Computed values

crystal & method & remark & thermochemical threshold energy at 0 K [eV] \\
\hline
gas-phase dissociative ionization e⁻ + SnH3(NMe2) → SnH3 + NMe2⁺ (rearranged) + 2 e⁻ & r²SCAN-D4//ωB97X-D3(BJ) & not checked against measurements & 8.25 \\